[hybrid DFT (HSE06)] Bi3Cd4Rb (P4/mmm) (remark: doubtful: it includes the strain energy of another functional's geometry): E_f = -0.17 eV per atom
[LDA (VWN)] Mg2ZnTi (P4/mmm): density of states within about 0.2 eV of the Fermi energy = 0.873 states/eV per atom, average vF = 3.122 10⁵ m/s
[HSE06+D3] C6H6N2O5 (P2_1/c): calculated minimum vertical band gap = 4.124 eV
[DFT-PBEsol] AgCs3Ge4 (Pmmn): wavenumber of the lowest-lying optical phonon at the Brillouin zone centre (negative if imaginary) = 20.34 cm^-1
[MACE-MPA-0 (machine-learned potential)] SrAu5Zn (I-4m2): cell volume per atom = 20.2 Å3/atom
[DFT (r2SCAN)] C4H5N3O2 (P1), +2% uniaxial deformation along [010], cell otherwise fixed: effective mass of electrons = 3.00 m₀
[DFT (r2SCAN)] H4SnNCl3 (R3), using the H4SnNBr3 cell parameters: calculated minimum vertical band gap = 3.615 eV
[hybrid DFT (HSE06)] CuAgAl2Te4 (P1), +3% biaxial strain in the (001) plane: calculated band gap Eg = 0.71 eV